L10 CuAu (#123), (101)-oriented surface | RPBE | E_ads of COOH (RPBE): 0.24 eV | E_ads of HCOO (RPBE): -0.39 eV | DFT-RPBE adsorption energy of COOH relative to that of HCOO: 0.63 eV
Ag₇Bi₈As₉ (#6), (001)-oriented surface | RPBE (remark: relaxed again to a volume 9% larger than its try's) | E_ads of COOH (RPBE): 0.23 eV
NiInSn (#216), (111)-oriented surface, slab: large | RPBE | E_ads of COOH (RPBE): -0.26 eV | E_ads of HCOO (RPBE): -0.80 eV | DFT-RPBE adsorption energy of COOH relative to that of HCOO: 0.54 eV
dinickel boride (Ni₂B) (#140), (211)-oriented surface, slab: large | RPBE | E_ads of COOH (RPBE): -0.45 eV | E_ads of HCOO (RPBE): -0.93 eV | DFT-RPBE adsorption energy of COOH relative to that of HCOO: 0.48 eV